compound; system; functional; remark; result
amorphous SiO2 with one added Sr atom; charge state +1, ground-state site in each structural model, averaged over models; r²SCAN; "a learned potential made the glass; charge or spin leaves the guest in some cells"; "electrons lost by Sr according to Bader charge analysis 1.60 e; total spin magnetic moment 1 Bohr magnetons"
single Sr atom on free-standing monolayer 1H-WS2 with a single W vacancy; in its adsorbed configuration; r2SCAN+rVV10; -; "electrons lost by Sr according to Bader charge analysis 1.56 e; Hirshfeld spin population of Sr, N↑ − N↓ 0.00 Bohr magnetons; total spin magnetic moment 0 Bohr magnetons; closest Sr–S distance 2.71 angstrom"
one Sr atom on free-standing monolayer 1H-MoS2 with a vacancy of one Mo and three of its S neighbours (cut from the upper face); where it lands from above; r2SCAN+rVV10; -; "electrons lost by Sr according to Bader charge analysis 1.56 e; Hirshfeld spin population of Sr, N↑ − N↓ 0.00 Bohr magnetons; total spin magnetic moment 0 Bohr magnetons; closest Sr–S distance 3.02 angstrom; closest Sr–Mo distance 3.26 angstrom"